Task: estimate the DFT-HSE06 result for Gd on Ge's site in Ge4SeS3 (space group P-1) (an ordered alloy, on the 2i site with 3 S neighbours at a mean 2.44 Å).
Answer: nearest-neighbour Gd–S distance, charge state +1 2.75 angstrom and Δr(Gd) from the lattice site, q = +1 0.49 angstrom